Computed values

PBE+D3(BJ) gives an ultrathin sheet of PtS2 (platinum disulfide) (space group No. 164) (number of layers: 1) an electron effective mass m* of 0.39 m_e.
rev-vdW-DF2 predicts that CrSiTe3 (space group R-3) has an electron effective mass m* of 0.97 m_e.
r2SCAN+D3(BJ) predicts that β-gallium selenide (space group No. 194) (remark: doubtful) has an electron effective mass m* of 0.14 m_e. As measured, GaSe (P63/mmc) has an electron mass of 0.5 m_e (hexagonal, in the basal plane).
PBE+D3(BJ) gives an ultrathin sheet of AsPTe3 (space group No. 12) (number of layers: 2) an electron effective mass m* of 0.07 m_e.
LDA predicts that beta-zirconium nitride bromide has an electron effective mass m* of 0.87 m_e.
PBE+D3(BJ) predicts that Li4H4SeSO10 (space group No. 1) has an electron effective mass m* of 1.19 m_e.
PBEsol gives Li4Si2PN3 (space group No. 38) an electron effective mass m* of 0.33 m_e.
PBEsol predicts that PbGa2O4 (space group No. 40) (remark: doubtful) has an electron effective mass m* of 0.92 m_e.
AM05 predicts that ordered GaP0.75As0.125Sb0.125 (space group No. 8) has an electron effective mass m* of 0.10 m_e.
LDA gives ordered InAl0.5Ga0.5O3 (space group No. 146) an electron effective mass m* of 0.24 m_e.
LDA predicts that In2Ga3AlAs3P3 (space group No. 1) has an electron effective mass m* of 0.06 m_e.
r2SCAN+D4 predicts that ordered Sb2Se1.5S0.5Te (space group No. 6) has an electron effective mass m* of 0.77 m_e.
optB86b-vdW predicts that Sn2GeSeTe2 (space group No. 156) has an electron effective mass m* of 0.40 m_e.
PBE predicts that Ge2Si2N4SO (space group Cm) has an electron effective mass m* of 0.39 m_e.
PBE+D3(BJ) gives an ultrathin sheet of ordered InTe0.25Se0.25S0.5 (space group No. 8) (number of layers: 1) an electron effective mass m* of 0.21 m_e.
PBE predicts that ordered K0.5Na0.5ZnF3 (space group No. 225) has an electron effective mass m* of 0.45 m_e.
r2SCAN predicts that HfGeO4 (hafnium germanate) (space group No. 65) has an electron effective mass m* of 0.37 m_e.
WC gives GeSn5N8 (space group Pm) (remark: doubtful: the gap is so narrow that the bands may be inverted) an electron effective mass m* of 0.12 m_e.
LDA gives an ultrathin sheet of BiSbS3 (space group No. 8) (number of layers: 1) an electron effective mass m* of 0.26 m_e.
RPBE gives Be3ZnSTeSe2 (space group Cm) an electron effective mass m* of 0.29 m_e.
LDA gives an ultrathin sheet of ordered MoS1.5Se0.5 (space group No. 8) (number of layers: 1) an electron effective mass m* of 0.51 m_e.
WC predicts that ordered In0.5Ga0.5PN2O (space group No. 1) has an electron effective mass m* of 0.51 m_e.
PBE+D3(BJ) gives BiSbSe2Te (space group No. 160) an electron effective mass m* of 0.12 m_e.
r2SCAN predicts that InGa3As3Sb (space group Cm) has an electron effective mass m* of 0.03 m_e.
PBE gives YLuSi2O7 (space group No. 5) an electron effective mass m* of 0.49 m_e.
r2SCAN+D3(BJ) gives MgSn3O4 (space group No. 25) an electron effective mass m* of 0.41 m_e.
PBEsol gives ordered Si0.5Ge2.5N4 (space group No. 82) an electron effective mass m* of 0.26 m_e.
PBEsol+D3(BJ) gives an ultrathin sheet of AlSe (aluminum monoselenide) (space group No. 12) (number of layers: 2) an electron effective mass m* of 0.36 m_e.
RPBE predicts that ordered Al0.75In0.25P0.5As0.5 (space group No. 1) has an electron effective mass m* of 0.35 m_e.
PBE+D3(BJ) gives In3TeSeS (space group No. 8) an electron effective mass m* of 0.09 m_e.
r2SCAN+rVV10 predicts that Li8SeS3O16 (space group No. 1) has an electron effective mass m* of 1.46 m_e.
RPBE gives ordered Mg0.5Cd0.5ZnGeO4 (space group No. 44) an electron effective mass m* of 0.26 m_e.